Computed values

HSE06 on r²SCAN geometries predicts that an O atom (bonded to 1 Ga and 3 Zn; 2.54 Å from the defect) at an O vacancy (charge +2; the missing O was bonded to 2 In and 1 Zn; nearest metals Zn at 2.0 Å, In at 2.1 Å, In at 2.3 Å, Zn at 2.7 Å and Zn at 3.1 Å) in amorphous InGaZnO4 (remark: such values missed their lab check; a learned potential made the glass) has a C_Q (e²qQ/h) of ¹⁷O of -1.93 MHz.